DFT results

Vanadium (V, which isn't a vacancy) on Pb's site in Pb2ZrTiO6 (R3m) (on the 3a site with 9 O neighbours at a mean 2.77 Å) was studied in r2SCAN, where its local magnetic moment on the V atom in charge state -2, within its PAW sphere equals 2.62 μ_B.